Calculated properties

[r2SCAN+rVV10] Fm-3m Al(100) on Fm-3m HfC(100), fit 2: interfacial work of separation = 2.15 J m-2, smallest cross-interface atomic separation = 2.02 Å, contact potential difference (CPD) = 0.226 eV
[r2SCAN with HSE06 band edges] AlCu–a-SiO2 interface (remark: a learned potential made the glass; doubtful): Schottky barrier to the valence band = 5.12 eV
[a dielectric-dependent hybrid+SOC] strontium titanate/Ag0.5K0.5NbO3 heterojunction on NdGaO3(001) (remark: this method failed a lab check: barrier for electrons): conduction band offset E_c(second layer) − E_c(first layer) = -0.651 eV
[r2SCAN+rVV10] trigonal BaMg2P2(10-11)/trigonal BaMg2Sb2(0001) stack: interfacial work of separation = 0.772 J m-2, smallest cross-interface atomic separation = 2.50 Å, dipole-induced potential shift at the interface = -0.949 eV
[r2SCAN+rVV10] copper(001) on yttrium tantalate (−111) (M′-fergusonite structure): interfacial separation = 1.66 Å
[r2SCAN+rVV10 with HSE06 band edges] cubic calcium(111)/hexagonal zinc oxide (10-10) contact, lattice match 4 (remark: this method failed a lab check: a barrier's change between two metals on one substrate): Schottky barrier to the conduction band = -0.265 eV, Schottky barrier to the valence band = 2.79 eV
[r²SCAN] CoGaGe2 (space group Cmcm): calculated energy gap = 0.00 eV
[r²SCAN] FeCoB2 (space group P2_1/m): maximum atomic magnetic moment μ_max = 1.88 Bohr magnetons, J_s = 0.00 T, magnitude of the spin polarization at the Fermi level = 0.00 %, lowest energy among non-FM spin configurations, referenced to FM = -46 meV per magnetic atom
[r2SCAN+rVV10] Pnnm FeP2(101) on P42/nmc HfO2(001): interfacial work of separation = 1.19 J m-2, smallest cross-interface atomic separation = 1.72 Å, dipole-induced potential shift at the interface = 0.252 eV
[r2SCAN+rVV10] tetragonal calcium hydride chloride (001)/monoclinic bismuth vanadate (11-1) stack: interfacial work of separation = 0.214 J m-2, smallest cross-interface atomic separation = 3.06 Å, dipole-induced potential shift at the interface = -0.0956 eV
[r2SCAN+rVV10] trigonal beryllium fluoride (10-11)/cubic beryllium telluride (110) stack: interfacial work of separation = 0.407 J m-2, smallest cross-interface atomic separation = 1.61 Å, dipole-induced potential shift at the interface = -0.0208 eV
[r2SCAN+rVV10] P-4m2 InGaAs2(001) [zincblende (100)] on F-43m GaAs(100), fit 2: interfacial work of separation = 2.15 J m-2, smallest cross-interface atomic separation = 2.44 Å, dipole-induced potential shift at the interface = -0.409 eV
[HSE06+SOC] Cd0.875Zn0.125Te/Cd0.4375Mg0.5625S0.125Te0.875 heterojunction on Zn0.25Cd0.75Te(001): conduction band offset E_c(second layer) − E_c(first layer) = 0.242 eV, valence band offset E_v(first layer) − E_v(second layer) = 0.442 eV, calculated E_g(first layer) = 1.30 eV, calculated E_g(second layer) = 1.99 eV
[r2SCAN+rVV10] trigonal lithium hexafluorozirconate (10-11)/hexagonal molybdenum ditelluride (0001) stack: interfacial work of separation = 0.187 J m-2, smallest cross-interface atomic separation = 3.11 Å, dipole-induced potential shift at the interface = -0.0662 eV
[r2SCAN+rVV10] hexagonal Hf5Si3(10-10)/tetragonal NbRu(101) stack: interfacial work of separation = 4.85 J m-2, smallest cross-interface atomic separation = 2.39 Å, contact potential difference (CPD) = 0.0142 eV
[r2SCAN+rVV10] P-3m1 ZrSe2(0001) on I-42d AgGaS2(110): interfacial work of separation = 0.229 J m-2, smallest cross-interface atomic separation = 3.29 Å, dipole-induced potential shift at the interface = 0.0394 eV